Simulation summary

- MnAu2Al [P63/mmc], neutral Al-on-Mn antisite, 32-atom cell: r2SCAN+rVV10 DOS near E_F (about ±0.4 eV) 0.256 states/eV per atom, spin polarization P close to the Fermi level -4.56 %, net spin magnetisation per cell 31.41 μB, largest local magnetic moment (spin contribution) 4.423 μB